## 4H-SiC(11-20) that is otherwise covered with H, reaction SiF4(g) → SiF3* + F* (dissociative adsorption; SiF3 goes to the C atom and F to the Si atom) at two bonded surface atoms (bare Si and bare C), cell cross-section 1.07 nm² parallel to the surface
rev-vdW-DF2//r2SCAN+rVV10 results
remark: r2SCAN+rVV10 missed its lab check on barriers
activation energy from the adsorbed state: 0.19 eV
energy of the transition state above the separated reactants: -0.09 eV
reverse reaction barrier: 2.42 eV
E<sub>a</sub>,overall (largest energy increase from any state to a later one): 0.19 eV